rhombohedral AlF3, Cr_Al; DD-RSH-CAM; shortest Cr–F separation, defect charge -1: 1.96 Å; chromium displacement from the lattice site in the -1 charge state: 0.00 Å